Calculated properties

When La2PdPt4Sb3 (P-4m2) is calculated with r2SCAN meta-GGA, the La 5d contribution to N(EF) in states per eV per La atom is 0.55, the La 4f contribution to N(EF) in states per eV per La atom is 0.098, the Pd 4d contribution to N(EF) in states per eV per Pd atom is 0.29, the Pt 5d contribution to N(EF) in states per eV per Pt atom is 0.33, the Sb 5s contribution to N(EF) in states per eV per Sb atom is 0.031 and the Sb 5p contribution to N(EF) in states per eV per Sb atom is 0.36.
We ran r²SCAN+rVV10 on La2AuSe (Cmcm) and found that its volume per atom is 28.0 Å³/atom.
When trigonal ScZr2N3 (P-3m1, #164) is calculated with r2SCAN meta-GGA, the visible light transmittance of a 10 nm film is 79 %, the width of the hyperbolic frequency range is 0.00 eV and the mean imaginary dielectric constant ε₂ due to interband transitions at wavelengths of 800 to 2500 nm is 17.
We ran r2SCAN meta-GGA on tetragonal IrInGe (P4/nmm, #129) (remark: metallic, and in good metals electrons carry most of the heat) and found that its B/G is 5.55, its longitudinal sound velocity vL is 3.93 km/s, its shear-wave speed cs is 1.50 km/s, its Debye-averaged speed of sound is 1.70 km/s, its Debye temperature (ΘD) is 189 K and its κL,min is 0.54 W/mK.
We ran r2SCAN meta-GGA on orthorhombic Mg3Pd4Ga4 (Immm, #71) and found that its formation energy per atom is -0.53 eV/atom.
When tetragonal Li2CeCoO4 (I-42m, #121) is calculated with r²SCAN+U, the energy separation to the next valence band of the same spin is 0.10 eV.
We ran r2SCAN meta-GGA on triclinic vanadium dioxide fluoride (P1, #1) and found that its formation energy relative to the convex hull is 30 meV atom⁻¹, its atomisation energy per atom is 5.42 eV/atom and its D_calc is 3.49 g/cm³.
When tetragonal Mg2Rh4InGe (P4/mmm, #123) is calculated with r2SCAN meta-GGA, the minimum Mg–Rh interatomic distance is 2.62 Å, the minimum Rh–Ge interatomic distance is 2.62 Å and the minimum Rh–In interatomic distance is 2.73 Å.